First-principles data

- gas-phase dissociation AlBr3(OMe2)⁻ (in loosely held pieces) → AlBr2(OMe2) + Br⁻: ωB97M-V//ωB97X-D3(BJ) (remark: not checked against measurements) dissociation energy at 0 K 1.63 eV
- one rhodium atom on an unsupported 1H-phase NbS$_2$ monolayer with one sulfur vacancy on the upper side: rev-vdW-DF2 (remark: the same calculation in r2SCAN+rVV10 missed its lab check) binding energy (at its deepest site, against the free atom, positive if bound) 5.41 eV, energy relative to the free atom (at the transition state for passing through) -3.77 eV, energy relative to bulk Rh (at its deepest site) 0.70 eV, energy relative to bulk Rh (at the transition state for passing through) 2.34 eV, energy relative to an adatom on the pristine sheet (at its deepest site) -0.51 eV, energy relative to an adatom on the pristine sheet (at the transition state for passing through) 1.13 eV